With DD-PBE0 on HSE06 geometries, we obtain for H_i-Ti_Mg in MgO (magnesium monoxide) (q = 0, S = 1/2, approximate Cs symmetry) a net spin on all the H atoms of 0.01 electrons, a net spin on all the Mg atoms of 0.01 electrons, a net spin on all the O atoms of 0.08 electrons and a net spin on all the Ti atoms of 0.90 electrons.

With PBEsol on HSE06 geometries, we obtain for La on Hf's site next to interstitial H in HfZrO4 (Pc) (polar orthorhombic phase, Hf and Zr in alternate (001) planes, charge -1, spin 1/2, about C1 symmetry) (remark: this charge is never the stable one) a net spin on all the H atoms of 0.21 electrons, a net spin on all the Hf atoms of 0.07 electrons, a net spin on all the La atoms of 0.05 electrons, a net spin on all the O atoms of 0.28 electrons and a net spin on all the Zr atoms of 0.39 electrons.